Compound & Symmetry & System & Functional & Remark & Result \\
\hline
orthorhombic In₂GaZnAu₄Ba₂ & C222 & +1% biaxial strain in the (001) plane & BEEF-vdW & - & density of states within about 0.2 eV of the Fermi level 0.574 states/eV per atom; energy relative to the unstrained cell 0.556 meV/atom; mean in-plane stress, positive in tension 0.394 GPa \\
rhombohedral Au₂Zr₃Ti₃ & R32 & on the lattice of Ti3Nb3Au2 & r²SCAN+rVV10 & - & density of states within about 0.2 eV of the Fermi level 0.801 states/eV per atom \\
cubic Al₃Co₅ & Im3̄m & - & HSE06 & - & density of states within about 0.2 eV of the Fermi level 0.443 states/eV per atom; spin polarisation near the Fermi level -45.25 %; shear modulus (Hill average) 81.72 GPa; Young's modulus (Hill average) 180.5 GPa; elastic constant C11 129.1 GPa; elastic constant C12 49.50 GPa \\
trigonal TaTi₃Ge₂ & P3̄m1 & - & rev-vdW-DF2 & - & density of states within about 0.2 eV of the Fermi level 0.631 states/eV per atom \\
trigonal B₄N₃P & P3m1 & - & LDA & - & density of states within about 0.2 eV of the Fermi level 0.076 states/eV per atom \\
tetragonal NiNbGe & I4/mmm & - & LDA (VWN) & - & density of states within about 0.2 eV of the Fermi level 0.707 states/eV per atom \\
tetragonal CuNb₂Zr₂ & I4/mmm & - & SCAN & - & density of states within about 0.2 eV of the Fermi level 1.044 states/eV per atom \\
trigonal Sn₂Cu₂Co & P3m1 & at 16 GPa & LDA (VWN) & - & density of states within about 0.2 eV of the Fermi level 0.376 states/eV per atom \\
PdIn & Pm-3m & +1% biaxial strain in the (111) plane & TM & - & density of states within about 0.2 eV of the Fermi level 0.329 states/eV per atom; mean Fermi velocity 10.47 10⁵ m/s; energy relative to the unstrained cell 2.145 meV/atom; mean in-plane stress, positive in tension 2.212 GPa \\
tetragonal AlCuCo & I4mm & -3.6% uniaxial strain along [110] & HSE06 & - & density of states within about 0.2 eV of the Fermi level 0.295 states/eV per atom; mean Fermi velocity 6.719 10⁵ m/s \\
monoclinic ZrHfSe₂Te₂ & C2/m & -0.8% biaxial strain in the (100) plane & MS-PBEl & - & density of states within about 0.2 eV of the Fermi level 0.143 states/eV per atom \\
trigonal PtHfSe₃Te & P3m1 & +0.75% biaxial strain in the (0001) plane & rVV10 & - & density of states within about 0.2 eV of the Fermi level 0.177 states/eV per atom; energy relative to the unstrained cell 1.121 meV/atom; mean in-plane stress, positive in tension 0.942 GPa \\
trigonal SnZrS₂Te₂ & P3m1 & +0.75% uniaxial strain along [11-20] & LDA & - & density of states within about 0.2 eV of the Fermi level 0.234 states/eV per atom; energy relative to the unstrained cell 0.356 meV/atom; uniaxial stress, positive in tension 0.492 GPa \\
FePtNi & I4mm & - & PBEsol & - & density of states within about 0.2 eV of the Fermi level 0.784 states/eV per atom; mean Fermi velocity 4.100 10⁵ m/s; spin polarisation near the Fermi level -45.14 %; largest spin moment on one atom 2.800 μB \\
hexagonal Cu₃Au₂Ba & P6/mmm & - & r²SCAN+SOC & - & density of states within about 0.2 eV of the Fermi level 0.368 states/eV per atom \\
rhombohedral ZnPt₃CaSr & R3m & at 20 GPa & WC & - & density of states within about 0.2 eV of the Fermi level 0.244 states/eV per atom \\
cubic CuNi₄Hf & F4̄3m & - & r²SCAN+SOC & - & density of states within about 0.2 eV of the Fermi level 0.585 states/eV per atom \\
orthorhombic TiZrV₂N₄ & Cmmm & - & r2SCAN & not the ground state; doubtful & density of states within about 0.2 eV of the Fermi level 0.669 states/eV per atom \\
orthorhombic NiCuAg₈ & Cmmm & +3% biaxial strain in the (001) plane & PBEsol & doubtful & density of states within about 0.2 eV of the Fermi level 0.298 states/eV per atom; energy relative to the unstrained cell 8.526 meV/atom \\
tetragonal ZnRbAs & P4/nmm & on the lattice of KZnAs & PBEsol & - & density of states within about 0.2 eV of the Fermi level 0.058 states/eV per atom \\
Ag2PdSn & Amm2 & - & SG4 & - & density of states within about 0.2 eV of the Fermi level 0.392 states/eV per atom; mean Fermi velocity 7.775 10⁵ m/s \\
tetragonal GaRhSr & P4/nmm & - & optB86b-vdW & - & density of states within about 0.2 eV of the Fermi level 0.308 states/eV per atom \\
Ta4CoCuAl4 & Amm2 & - & HSE12 & - & density of states within about 0.2 eV of the Fermi level 0.335 states/eV per atom; spin polarisation near the Fermi level 7.83 %; largest spin moment on one atom 1.853 μB \\
BaMgAu & P4/nmm & - & HSEsol & - & density of states within about 0.2 eV of the Fermi level 0.668 states/eV per atom \\
trigonal W₃Ta₂Nb & P3̄m1 & - & r²SCAN+SOC & - & density of states within about 0.2 eV of the Fermi level 0.785 states/eV per atom \\
tetragonal Mo₅Nb₂V & I4/mmm & - & r2SCAN & - & density of states within about 0.2 eV of the Fermi level 0.500 states/eV per atom \\
rhombohedral Ni₃Li₂Si & R3̄m & - & HSE06 & - & density of states within about 0.2 eV of the Fermi level 0.272 states/eV per atom; shear modulus (Hill average) 60.92 GPa; Young's modulus (Hill average) 155.3 GPa; elastic constant C11 192.5 GPa; elastic constant C12 64.71 GPa; elastic constant C13 74.86 GPa \\
L12 Pt₃Hf & Pm3̄m & - & r²SCAN+rVV10 & - & density of states within about 0.2 eV of the Fermi level 0.053 states/eV per atom \\
orthorhombic WRuCN & Pmn2₁ & - & HSEsol & - & density of states within about 0.2 eV of the Fermi level 0.315 states/eV per atom \\
tetragonal PtMo & P4/mmm & - & PBEsol & - & density of states within about 0.2 eV of the Fermi level 0.869 states/eV per atom; mean Fermi velocity 4.516 10⁵ m/s; Drude plasma energy (mean over directions) 6.785 eV; Drude plasma energy (in the basal plane) 7.158 eV; Drude plasma energy (along c) 5.972 eV; resistivity times mean free path, ρλ (mean over directions) 6.525 10⁻¹⁶ Ω m² \\
Co2HfSi2 & I4/mmm & -2% biaxial strain in the (110) plane & PBEsol & - & density of states within about 0.2 eV of the Fermi level 0.530 states/eV per atom; energy relative to the unstrained cell 14.70 meV/atom; mean in-plane stress, positive in tension -9.199 GPa \\
monoclinic Nb₂TaCN₂ & Cm & - & r2SCAN & - & density of states within about 0.2 eV of the Fermi level 0.454 states/eV per atom; Drude plasma energy (mean over directions) 3.824 eV; resistivity times mean free path, ρλ (mean over directions) 13.26 10⁻¹⁶ Ω m² \\